At the r2SCAN level, Ag2Cr3NbS8 (C2) shows a shear modulus of elasticity of 23.0 GPa, an elastic modulus (E) of 63.4 GPa, a Poisson's ratio of 0.37, a calculated density of 4.43 g/cm3, an inverse volume compressibility of 84.3 GPa and a universal anisotropic index of 0.99.